DFT results

CoF3 in P3121 by r2SCAN+U => net magnetization 0.00 μB per atom
Cu2BiF6 in P-1 by r2SCAN+U => net magnetization 0.11 μB per atom
NpK3Sb3Se8 in R-3m by r2SCAN+rVV10 => net magnetization 0.00 μB per atom
ZnLaSr in I4mm by r²SCAN => net magnetization 0.00 μB per atom
ZnCaSr in P4/nmm by r²SCAN => net magnetization 0.00 μB per atom
Pb3Sr9N2 in P-3m1 by r²SCAN => net magnetization 0.06 μB per atom
AmLiRb2Cl6 in Fm-3m by r2SCAN+rVV10 => net magnetization 0.60 μB per atom
Ca5Al2N4 in Cmce by r²SCAN => net magnetization 0.00 μB per atom
AgCaSr in I4mm by r²SCAN => net magnetization 0.02 μB per atom
Ga3MgBa4 in Pmm2 by r²SCAN => net magnetization 0.00 μB per atom
MnAsF2 in P21/m by r2SCAN+U+rVV10 => net magnetization 0.00 μB per atom
In2Ca5N4 in Cmce by r²SCAN => net magnetization 0.00 μB per atom